With DFT-r2SCAN, we obtain for Y5Mg4Hf in P4/mmm, tetragonal a shear modulus of 27.0 GPa, a Young's modulus of 68.0 GPa, a Poisson ratio of 0.26, a density of 4.34 g/cm³, a hydrostatic bulk modulus of 47.0 GPa and a universal anisotropy index of 3.3.
With DFT-r2SCAN, we obtain for YFeC in Imma, orthorhombic a states at the Fermi level of 0.19 per eV per atom.